Calculated properties

Co3Al2B2 (space group Cmmm) by HSEsol => mean density of states in a window of roughly ±0.2 eV centred on E_F 0.358 states/eV per atom
magnesium phosphide MgP₃ (space group R3̄m, No. 166) by DFT (LDA) => mean density of states in a window of roughly ±0.2 eV centred on E_F 0.320 states/eV per atom
Y₄Au₃Li intermetallic (space group P4/mmm, No. 123), +1.2% biaxial strain in the (001) plane by DFT-r2SCAN => mean density of states in a window of roughly ±0.2 eV centred on E_F 0.589 states/eV per atom, E(ε) − E(0) 2.716 meV/atom, avg. in-plane stress (+ = tension) 1.451 GPa
MgRh₂Ga intermetallic (space group Fm3̄m, No. 225), on the lattice of MgRh2Si by N12 => mean density of states in a window of roughly ±0.2 eV centred on E_F 0.280 states/eV per atom, Fermi velocity averaged over the Fermi surface 7.893 10⁵ m/s
ScZnIn intermetallic (space group F4̄3m, No. 216) by optB88-vdW => mean density of states in a window of roughly ±0.2 eV centred on E_F 0.229 states/eV per atom, Fermi velocity averaged over the Fermi surface 3.562 10⁵ m/s
HfSe₂ (hafnium diselenide) (space group R3̄m, No. 166), on the lattice of TiSe2 by r2SCAN+rVV10+SOC => mean density of states in a window of roughly ±0.2 eV centred on E_F 0.114 states/eV per atom
Zn2LaSi2 (space group P4/mmm) by DFT-PBEsol => mean density of states in a window of roughly ±0.2 eV centred on E_F 0.329 states/eV per atom, ħω_p (directional average) 5.208 eV, ħω_p,ab 5.226 eV, c-axis Drude plasma frequency 5.174 eV, mean ρ_0 × λ over crystal directions 14.61 10⁻¹⁶ Ω m², (ρλ)_ab 14.28 10⁻¹⁶ Ω m²
yttrium gallium telluride Y₂GaTe (space group R3̄m, No. 166), on the lattice of La2GaTe by DFT-HSE06 => mean density of states in a window of roughly ±0.2 eV centred on E_F 0.424 states/eV per atom, Fermi velocity averaged over the Fermi surface 5.340 10⁵ m/s
Ga₂AlP₂As (space group P3̄m1, No. 164) by optB88-vdW => mean density of states in a window of roughly ±0.2 eV centred on E_F 0.468 states/eV per atom
magnesium yttrium nitride MgY₂N (space group P6₃/mmc, No. 194) by rev-vdW-DF2 => mean density of states in a window of roughly ±0.2 eV centred on E_F 1.052 states/eV per atom
TaRu3In2 (space group P4/mmm) by r2SCAN+SOC => mean density of states in a window of roughly ±0.2 eV centred on E_F 0.404 states/eV per atom
BaPt2B2C (space group I4/mmm) by MS-PBEl => mean density of states in a window of roughly ±0.2 eV centred on E_F 0.147 states/eV per atom